bilayer of a-HfO2 on top of a-InGaZnO4, Hf atom (bonded to 6 O at 1.98 to 2.34 Å; 2.3 Å from the defect's centre; 0.8 Å into the amorphous HfO2 from the interface) at an O vacancy (charge 0; 1.9 Å into the amorphous HfO2 from the interface) in a stack | HSE06 ΔSCF (remark: atoms' shifts narrowly missed their lab check; one small model of the interface; includes a wider rearrangement of the stack; atoms move off their sites; the carrier is trapped on other atoms nearby; the frozen core made Hf's shifts 21% too large in test molecules) | ΔBE (Hf 4f, same atom, with defect minus without): -0.23 eV
bare Cu(111), W atom (in Cl3W; bonded to 3 Cl, and to 4 Cu of the surface) of the adsorbed product of the step WCl4* → WCl3* + Cl* (earlier: WCl5 dissociates at its bond to Cl), coverage 1.14 per nm² | RPBE ΔSCF on r2SCAN+rVV10 geometries (remark: not checked against measurements; the product may have lower forms; about the mean of a spin-split line; less sure for a transition metal in a compound) | shift in W 4f7/2 core ionisation energy (binding energy plus adsorbate-free surface work function) relative to tungsten attached to 6 F in WF6 gas: -8.49 eV
monoclinic gallium oxide, titanium–zinc defect pair (Ti_Ga–Zn_Ga), charge +1, spin 1/2, on the Ga site with 4 O at a mean 1.84 Å and the Ga site with 6 O at a mean 2.00 Å, about C1 symmetry, nucleus: Ga with 4 O at 1.83 to 1.87 Å, 3.29 Å from the atom with the most spin | PBEsol on HSE06 geometries | nuclear quadrupole coupling constant (NQCC) of gallium-69: 18.7 MHz | net unpaired spin inside the atomic Voronoi polyhedron: -0.001 electrons
normal-density amorphous SiO2 generated by bond switching, one NO molecule, lowest-energy site in one cell, centered 3.2 Å from the nearest atom of the pristine glass, shortest O–O contact 3.16 Å | rev-vdW-DF2 on r2SCAN+rVV10 geometries (remark: not checked against measurements; the glass is a bond-switching model; the search can miss sites where the gas takes an electron or reacts) | dissolution energy (referenced to the free gas, negative if favorable): -0.30 eV
the reaction Ni(CH2CHCH2)(Cp)* → Ni(cyclo[CCHCHCHCH])(CH2CHCH2)* + H* on Ni-terminated δ-Ni2Si(100) (axes b < a < c) precovered with 4.8 I per nm², 1.05 nm² cell | harmonic transition-state theory on RPBE//rev-vdW-DF2 (remark: the layer rearranges into a higher form than its reference, and a lower one may exist; may be too fast, as any rise to the separated fragments isn't counted) | log10 of the reactive sticking coefficient at 300 °C, neglecting site blocking by the layer: -36.1
monoclinic hafnium oxide, calcium dopant on a hafnium site (Ca_Hf), charge state -2 | PBEsol (partly with r2SCAN force constants) + T-matrix (remark: not checked against measurements; the defect's scattering is probably a little low; a charged defect's resonance can depend on the cell's size; the host's anharmonic force constants fit less well than usual) | ν_res, lowest resonant scattering frequency of phonons, sharp or broad, from phase shifts: 4.5 THz
cubic Al2Sc (Fd-3m), freestanding [110]-oriented nanowire, 0.95 nm in diameter,, wire stoichiometry Al14Sc7, 21 atoms in the 1D unit cell | r²SCAN (remark: magnetic here, unlike the bulk, perhaps spuriously) | average bond length change upon relaxation from the ideal cut: -1.4 % | maximum wire width measured from nucleus to nucleus: 8.2 Å
a-In–Ga–Zn–O with cation ratio In:Ga:Zn = 4:2:3, O atom (bonded to 2 In and 1 Ga; 3.21 Å from the defect) at an O vacancy holding one H (charge -1; as H on metal; the missing O was bonded to 2 In and 1 Ga; nearest metals In at 1.8 Å, In at 1.8 Å, Ga at 2.1 Å, In at 3.1 Å and Ga at 3.2 Å) | HSE06 on r2SCAN geometries (remark: such values missed their lab check; a learned potential made the glass; it may ionize in a larger cell; metals trap two of the electrons, and in HSE06 such forms are almost never as stable as charge +1) | ¹⁷O NMR quadrupolar coupling parameter C_Q: 1.96 MHz
gaseous Hf(CH3)2I2 | ωB97X-D3(BJ) | molecular dipole moment: 1.49 D
single Ge impurity atom in amorphous BN with sp² bonding, total cell charge 0, mean over cells of the lowest-energy site | r²SCAN (remark: not checked against measurements; the glass is a bond-switching model; the guest binds to a flaw of the glass in some cells; the glass settled further in some cells) | solution energy relative to bulk Ge: -0.18 eV | insertion energy relative to an isolated Ge atom: -4.06 eV
amorphous Ga-Zn oxide (Ga:Zn = 1:1), Zn atom (bonded to 4 O; 3.59 Å from the defect) at an O vacancy holding one H (charge -1; as H on metal; the missing O was bonded to 2 Ga and 1 Zn; nearest metals Zn at 1.7 Å, Ga at 1.7 Å, Ga at 2.1 Å, Zn at 3.4 Å and Ga at 3.5 Å) | r²SCAN (remark: such values missed their lab check; a learned potential made the glass; metals trap two of the electrons) | ⁶⁷Zn C_Q: 33.5 MHz | η_Q: 0.76
hexagonal 2H-WSe2 (P63/mmc) with W sites 4.17% occupied by Fe (6.7×10²⁰ dopants/cm³), layered bulk, periodic neutral impurities, cell held at the host r2SCAN+rVV10 lattice, point group -6m2 at the dopant, SOC neglected | TASK on r2SCAN+rVV10 geometries (remark: not checked against measurements; another form is close in energy, and other methods may prefer it) | E_c(0.25 of K→H) − E_CBM in the undoped host: 0.097 eV | energy depth of the K valence valley under the valence band edge, undoped host: 0.222 eV
the reaction Al(CH3CH(CH2)CH3)(dmap)* → Al(dmap)* + CH3CH(CH2)CH3* on Al-terminated NiAl(100), dmap: 1-dimethylamino-2-propoxide | rev-vdW-DF2 (remark: this method missed its lab check; the saddle has no imaginary mode on a rigid slab) | forward barrier E_a,fwd, referenced to the adsorbed reactant: 0.56 eV
orthorhombic ZrO2 (space group Pbca, antipolar), epitaxial constraint: polar phase (101), biaxial strain +2%, orientation chosen by lowest energy for this phase | PBEsol (remark: not checked against measurements) | short lattice constant of the pseudocubic cell: 5.052 Å | length of the middle pseudocubic axis: 5.152 Å | longest pseudocubic lattice parameter: 5.278 Å
diamond cubic silicon, germanium–zinc defect pair (Ge_Si–Zn_Si), total magnetic moment 1 μB for q = -1 and 0 μB for q = -2 | DD-r2SCAN | (-2/-1) double acceptor level above the valence band: 0.67 eV | (-2/-1) double acceptor level below the conduction band: 0.48 eV
hexagonal tantalum diboride (P6/mmm), lithium diffusion by exchange with a vacancy, replacing tantalum, with a tantalum-site vacancy as its partner | r²SCAN | Bader charge of Li in the lowest-energy configuration: 0.88 e | μ(Li) in the lowest-energy state: 0 Bohr magnetons | ground-state relaxation volume: -6.9 Å^3 | shortest Li-B distance in the lowest-energy state: 2.39 Å | shortest Li-Ta distance in the lowest-energy state: 3.08 Å
amorphous In-Ga mixed oxide with a molar In-to-Ga ratio of 1:5, O atom (bonded to 3 Ga; 3.47 Å from the defect) at interstitial H (charge +1; as a hydroxyl; nearest metals Ga at 2.4 Å, Ga at 2.5 Å, Ga at 2.6 Å, Ga at 2.8 Å and Ga at 3.1 Å) | HSE06 on r2SCAN geometries (remark: such values missed their lab check; a learned potential made the glass; includes a lasting rearrangement of the glass) | ¹⁷O NMR quadrupolar coupling parameter C_Q: 5.55 MHz
the aqueous equilibrium [Hf(OH)4(H2O)2] + C6H6O3 ⇌ [Hf(C6H5O3)(OH)3(H2O)] + 2 H2O, ligand, in any protonation state: maltolate | DLPNO-CCSD(T)/CBS//B3LYP-D4 plus ωB97M-V/SMD solvation with no outer waters (remark: not checked against measurements, and ωB97M-V/SMD's mean absolute error on binding constants is 9.3 log units) | log K at 25 °C: 9.1
amorphous Ga-Zn mixed oxide with a molar Ga-to-Zn ratio of 5:1, O atom (bonded to 3 Ga and 1 Zn at 1.96 to 2.08 Å), quenched, defect-free, sample ID 3 | r2SCAN with semicore states (remark: such values missed their lab check; a learned potential made the glass) | ¹⁷O NMR quadrupolar coupling parameter C_Q: 1.89 MHz
interstitial carbon near the interface between amorphous Al2O3 and the underlying amorphous InGaZnO4, 0.8 Å into the amorphous InGaZnO4 from interface 1, bonded to 1 Ga + 1 O at charge +2 | HISS (remark: one site in one model; shallow levels aren't counted) | stable charge state across the a-InGaZnO4 band gap: 2 e
gaseous Ag(PF3), name: (trifluorophosphine)silver | G0W0@ωB97X-D3(BJ)//ωB97X-D3(BJ) (remark: not checked against measurements) | BE of occupied level 7 (levels counted from the highest, degeneracies grouped): 16.3 eV | BE of occupied level 8 (levels counted from the highest, degeneracies grouped): 17.5 eV | BE of occupied level 9 (levels counted from the highest, degeneracies grouped): 18.6 eV | BE of occupied level 10 (levels counted from the highest, degeneracies grouped): 19.4 eV | BE of occupied level 11 (levels counted from the highest, degeneracies grouped): 22.6 eV | BE of occupied level 12 (levels counted from the highest, degeneracies grouped): 38.3 eV
zinc-blende gallium phosphide (F-43m), oxygen–silicon defect pair (O_P–Si_Ga), charge -1, spin 1/2, about C1 symmetry, nucleus: Si with 1 O at 1.60 Å and 3 P at 2.26 to 2.36 Å, part of the defect, 3.74 Å from the atom with the most spin | r2SCAN on HSE06 geometries (remark: this charge is never the stable one) | net unpaired spin inside the atomic Voronoi polyhedron: 0.006 electrons
amorphous In-Zn mixed oxide with a molar In-to-Zn ratio of 1:2, In atom (bonded to 5 O; 3.99 Å from the defect) at an O vacancy with two H 4.1 and 4.2 Å away (charge 0; as two H on metals; the missing O was bonded to 4 In; the metals nearest to the vacant site are In at 2.3 Å, In at 2.6 Å, In at 2.6 Å, In at 2.8 Å and Zn at 3.0 Å) | HSE06 on r2SCAN geometries (remark: such values missed their lab check, which had only other elements; a learned potential made the glass) | C_Q(¹¹⁵In): 239 MHz
hexagonal zinc oxide (P6_3mc), vacancy on the Zn sublattice at a threading edge dislocation (Burgers vector a), Burgers vector 1/3⟨11-20⟩, line along [0001], glide plane (1-100), core structure: 8 ring, one defect per 10.4 Å of line | r²SCAN | distance from the dislocation core center to the most stable site, q = -1: 0.5 Å
GaN, layered hexagonal, buckling suppressed by constraint, cation-site dopants Mg (8.33%) and Si (8.33%), epitaxially strained to the (0001) plane of the wurtzite phase at -2% biaxial strain, single Ga40Mg4Si4N48 SQS | r²SCAN (remark: not checked against measurements) | ΔE relative to the wurtzite film: 633.5 meV per formula unit
CHCCHCHCHC adsorbed on the N/Ti termination of TiN(100) | r2SCAN+rVV10//rev-vdW-DF2 (remark: the same calculation in rev-vdW-DF2 missed its lab check) | formation energy (reference species: CH4(g), H2(g)): 10.01 eV
ordered Hf0.5Zr0.5O2 (Pc), fluorine–tantalum defect pair (F_O–Ta_Hf), chemically ordered alloy, most stable configuration at every charge state | HSE06 (remark: not checked against measurements) | relaxation volume at charge -2, Fermi level at the top of the valence band: 3.6 Å^3 | charge-state -2 relaxation volume, Fermi level pinned to the conduction band edge: 0.1 Å^3 | ∂E^f/∂ε_biax, (001) plane, tensile ε > 0, q = -2, E_F = VBM: 5 meV/% | dE_f/dε (uniaxial stress ∥ [100], tensile ε > 0, q = -2, E_F = E_VBM): 71 meV/%
single hydrogen atom at an oxygen vacancy site in amorphous In-Si-Zn oxide, cation ratio In:Si:Zn = 3:1:2, q = +1, d(H–In) = 1.88 Å, 2.05 Å, d_min(H···O) = 2.67 Å | r²SCAN (remark: a learned potential made the glass; this method's wavenumbers just missed their lab check) | highest-frequency H vibrational mode (harmonic): 1316 cm⁻¹ | Bader charge of H: -0.47 e
[TiO(C2H4O2)(OH)2]2− in water, square pyramidal, singlet, ligand bound by 2 alcohol O; ligand, in any protonation state: ethylene glycol | ωB97M-V/SMD//B3LYP-D4 with 12 explicit outer waters | summed IAO partial charge of the outer waters: -0.70 e
rock-salt lead selenide (Fm-3m), niobium dopant on a lead site (Nb_Pb) | HSE06 (remark: spin-orbit coupling matters here, and is left out; less sure for a partly filled d or f shell; a charge may not be stable; this method missed its lab check) | (+2/+3) triple donor level above the valence band: 0.34 eV | (+2/+3) triple donor level below the conduction band: 0.38 eV | (+1/+2) double donor level above the valence band: 0.52 eV | (+1/+2) double donor level below the conduction band: 0.20 eV
hydroxylated hexagonal La2O3(0001), with 10.0 OH per nm², surface O atom (bonded to 3 La, and to Zr of the adsorbate; 0.9 Å below the adsorbate-free surface's top heavy atom) beside the adsorbed product of the step O-H* + ZrCl4 → O-ZrCl3* + HCl, coverage 0.83 per nm² | HSE06 ΔSCF on r2SCAN+rVV10 geometries (remark: its lab check passed, but had no case like this; one of several forms of this termination; the surface is metastable, as it has a lower form; the substrate's O line converged slowly; the product may have lower forms; a little less sure, as it converged slowly) | O 1s relative binding energy (substrate line set to zero): 1.13 eV
amorphous In-Ga mixed oxide with a molar In-to-Ga ratio of 3:1, O atom (bonded to 3 In and 1 Ga; 3.72 Å from the defect) at interstitial H (charge +1; as a hydroxyl; nearest metals Ga at 2.4 Å, In at 2.6 Å, In at 2.7 Å, In at 2.9 Å and In at 3.1 Å) | r²SCAN (remark: not checked against measurements; a learned potential made the glass; without the cell's charged background, about 0.2 eV higher per unit of positive charge; with the core hole its sign may differ) | O 1s binding energy shift without final-state effects, relative to the O average in the defect-free film: -0.15 eV | ΔE_B(O 1s, initial state) with respect to the same site in the defect-free cell: 0.06 eV